{"compound": "TiBi₂AlO₆(11-20) surface", "space_group": "No. 148", "system": "8.3 Å thick layer", "method": "DFT (r2SCAN)", "E_vac − EF [eV]": 4.18}
{"compound": "Hf₂P₃I₃", "space_group": "No. 6", "system": "2D sheet, 2-layer", "method": "PBE+D3(BJ)", "remark": "doubtful: differences from other cells or methods may come from unequal k-meshes, smearings or other settings", "energy of cleavage [J/m2]": 0.50}
{"compound": "PbCl2-type SrF₂(001) surface", "system": "14.8 Å thick layer", "method": "DFT (PBEsol)", "surface formation energy [J/m2]": 0.54, "observed": "SrF2 (fluorite, Fm-3m): surface energy 0.356 J/m² (controlled cleavage)"}
{"compound": "CdHgZnTe₃", "space_group": "No. 44", "method": "PET-MAD-S 1.6 (machine-learned potential)", "ΔEf [eV atom⁻¹]": -0.45}
{"compound": "TaSi₂C₃(11-20) surface", "space_group": "No. 156", "system": "4.7 Å thick layer", "method": "DFT-LDA", "remark": "doubtful: it includes the strain energy of another functional's geometry", "surface formation energy [J/m2]": 2.64}
{"compound": "TiSi(100) surface", "space_group": "No. 65", "system": "5.5 Å thick layer", "method": "LDA (VWN)", "remark": "doubtful: it includes the strain energy of another functional's geometry", "surface formation energy [J/m2]": 2.06}
{"compound": "PtAu", "space_group": "No. 187", "system": "mercury-for-gold substitution, 1 of 18 replaced", "method": "DFT (r2SCAN)", "electronic DOS in a window of about ±0.4 eV centered on the Fermi energy [states/eV per atom]": 0.490}
{"compound": "Mg₁₂CdAgIn₂", "space_group": "No. 139", "method": "DFT (PBE)", "calculated density [g/cm³]": 3.490, "mean nearest-neighbour (NN) spacing [Å]": 3.108, "cell parameter a [Å]": 6.288, "length of lattice vector c [Å]": 17.84, "Ag–neighbour distance averaged over the 12 closest atoms [Å]": 3.108, "Cd–neighbour distance averaged over the 12 closest atoms [Å]": 3.135}